crystal & space group & theory & E$_{mix}$ (ref. LiNbO$_3$ and LiTaO$_3$, both R3c) [meV atom⁻¹] \\
\hline
Li2TaNbO6 & R3 & PW91 & 3.034 \\